Computed values

Task: estimate the RPBE result for the O-vacancy pair (O_{i}–v_{Al}) in AuAl (P21/m, No. 11) (vacancy on the 2e Al site whose nearest neighbor is Au at 2.59 Å, cell with β = 92°) (remark: not checked against measurements; a lower pair with a displaced host atom isn't counted; only metastable, as the same atoms are lower as a pair).
Answer: E_f − E_f,min for O sites, Au-rich limit bounded by zero native defect formation energy 1.01 eV, E_f − E_f,min for O sites, Al-rich limit bounded by zero native defect formation energy 2.73 eV and formation energy relative to the most stable O site, at the midpoint of the chemical potential range 1.87 eV